{"compound": "Si-I", "system": "Te_Si-C_Si associate, charge +1, C3v symmetry, local vibrational mode: the only one, 2-fold degenerate", "method": "r2SCAN meta-GGA", "ω_harm [cm⁻¹]": 708, "harmonic frequency calculated in the 64-atom host supercell with one k-point [cm⁻¹]": 715, "harmonic wavenumber ν̃ with the defect's carbon-12 atom replaced by carbon-13 [cm⁻¹]": 686}